First-principles data

few-layer MoSe2 (N = 3) in the AbA CaC AbA configuration, stacking read from the bottom up, capitals denote anions, electrostatically doped in a symmetric double-gate geometry, carrier temperature 300 K, ions clamped; r2SCAN+rVV10 (remark: not checked against measurements; rough if the carriers fill a light pocket); Fermi-level offset EF − Ev at a p-type sheet carrier concentration of 3×10¹³ cm⁻² -66 meV; Fermi-level offset EF − Ev at a p-type sheet carrier concentration of 1×10¹³ cm⁻² -9 meV; Fermi-level offset EF − Ev at a p-type sheet carrier concentration of 0.3×10¹³ cm⁻² 31 meV; EF relative to the CBM (ns = 0.3×10¹³ cm⁻²) -72 meV; EF relative to the CBM (ns = 1×10¹³ cm⁻²) -39 meV; EF relative to the CBM (ns = 3×10¹³ cm⁻²) -7 meV
vertical heterojunction of single-layer WS2 over single-layer MoS2 in parallel AbA CaC stacking, site letters run upward, anions uppercase, layers constrained to equal in-plane lattice constants, doped between two symmetric gate electrodes, Fermi statistics at 300 K, nuclei fixed; rev-vdW-DF2 (remark: not checked against measurements; rough if the carriers fill a light pocket); Fermi-level offset EF − Ev at a p-type sheet carrier concentration of 3×10¹³ cm⁻² -69 meV; Fermi-level offset EF − Ev at a p-type sheet carrier concentration of 1×10¹³ cm⁻² -9 meV; Fermi-level offset EF − Ev at a p-type sheet carrier concentration of 0.3×10¹³ cm⁻² 31 meV; EF relative to the CBM (ns = 0.3×10¹³ cm⁻²) -38 meV; EF relative to the CBM (ns = 1×10¹³ cm⁻²) -9 meV; EF relative to the CBM (ns = 3×10¹³ cm⁻²) 8 meV
pair of identically oriented GaS monolayers stacked as AbbA BccB, stacking read from the bottom up, capitals denote anions, electrostatically doped in a symmetric double-gate geometry, carrier temperature 300 K, ions clamped; r2SCAN+rVV10 (remark: not checked against measurements; rough if the carriers fill a light pocket); Fermi-level offset EF − Ev at a p-type sheet carrier concentration of 3×10¹³ cm⁻² 29 meV; Fermi-level offset EF − Ev at a p-type sheet carrier concentration of 1×10¹³ cm⁻² 62 meV; Fermi-level offset EF − Ev at a p-type sheet carrier concentration of 0.3×10¹³ cm⁻² 95 meV; EF relative to the CBM (ns = 0.3×10¹³ cm⁻²) -60 meV; EF relative to the CBM (ns = 1×10¹³ cm⁻²) -24 meV; EF relative to the CBM (ns = 3×10¹³ cm⁻²) 17 meV
a 3-layer stack of MoS2 in AbA BcB CaC stacking, sites lettered from the bottom, anions in capitals, doped by two symmetric gates, carriers at 300 K, atoms held fixed; rev-vdW-DF2 with spin-orbit coupling (remark: not checked against measurements; rough if the carriers fill a light pocket); Fermi-level offset EF − Ev at a p-type sheet carrier concentration of 3×10¹³ cm⁻² -83 meV; Fermi-level offset EF − Ev at a p-type sheet carrier concentration of 1×10¹³ cm⁻² -16 meV; Fermi-level offset EF − Ev at a p-type sheet carrier concentration of 0.3×10¹³ cm⁻² 26 meV; EF relative to the CBM (ns = 0.3×10¹³ cm⁻²) -59 meV; EF relative to the CBM (ns = 1×10¹³ cm⁻²) -26 meV; EF relative to the CBM (ns = 3×10¹³ cm⁻²) 10 meV
WS2 (4 ML, layer sequence AbA BcB AbA BcB), stacking read from the bottom up, capitals denote anions, electrostatically doped in a symmetric double-gate geometry, carrier temperature 300 K, ions clamped; r2SCAN+rVV10 (remark: not checked against measurements; rough if the carriers fill a light pocket); Fermi-level offset EF − Ev at a p-type sheet carrier concentration of 3×10¹³ cm⁻² -96 meV; Fermi-level offset EF − Ev at a p-type sheet carrier concentration of 1×10¹³ cm⁻² -25 meV; Fermi-level offset EF − Ev at a p-type sheet carrier concentration of 0.3×10¹³ cm⁻² 19 meV; EF relative to the CBM (ns = 0.3×10¹³ cm⁻²) -83 meV; EF relative to the CBM (ns = 1×10¹³ cm⁻²) -38 meV; EF relative to the CBM (ns = 3×10¹³ cm⁻²) 15 meV
few-layer WSe2 (N = 3) in the AbA CaC AbA configuration, stacking read from the bottom up, capitals denote anions, electrostatically doped in a symmetric double-gate geometry, carrier temperature 300 K, ions clamped; r2SCAN+rVV10 (remark: not checked against measurements; rough if the carriers fill a light pocket); Fermi-level offset EF − Ev at a p-type sheet carrier concentration of 3×10¹³ cm⁻² -68 meV; Fermi-level offset EF − Ev at a p-type sheet carrier concentration of 1×10¹³ cm⁻² -12 meV; Fermi-level offset EF − Ev at a p-type sheet carrier concentration of 0.3×10¹³ cm⁻² 29 meV; EF relative to the CBM (ns = 0.3×10¹³ cm⁻²) -67 meV; EF relative to the CBM (ns = 1×10¹³ cm⁻²) -34 meV; EF relative to the CBM (ns = 3×10¹³ cm⁻²) 1 meV
bilayer PtS2 (antiparallel, AbC AcB stacking), stacking read from the bottom up, capitals denote anions, electrostatically doped in a symmetric double-gate geometry, carrier temperature 300 K, ions clamped; rev-vdW-DF2 with spin-orbit coupling (remark: not checked against measurements; rough if the carriers fill a light pocket); Fermi-level offset EF − Ev at a p-type sheet carrier concentration of 3×10¹³ cm⁻² 4 meV; Fermi-level offset EF − Ev at a p-type sheet carrier concentration of 1×10¹³ cm⁻² 39 meV; Fermi-level offset EF − Ev at a p-type sheet carrier concentration of 0.3×10¹³ cm⁻² 72 meV; EF relative to the CBM (ns = 0.3×10¹³ cm⁻²) -58 meV; EF relative to the CBM (ns = 1×10¹³ cm⁻²) -25 meV; EF relative to the CBM (ns = 3×10¹³ cm⁻²) 12 meV